Calculated properties

| Compound | Symmetry | System | Method | Result |
|---|---|---|---|---|
| InBPSb | Pmm2 | - | PBEsol | heat of formation 0.18 eV per atom |
| octalithium plumbate | R-3 | +0.8% uniaxial strain along [0001] | WC | electron band mass 0.62 m₀ |
| CrRbGeO4 | P63 | - | r2SCAN | maximum spin magnetic moment on a single atom 2.750 μ_B |
| NiPtCo3Fe5 | Amm2 | -2% biaxial strain in the (001) plane | PET-OMat-S (machine-learned potential) | atomic volume 11.8 Å^3/atom |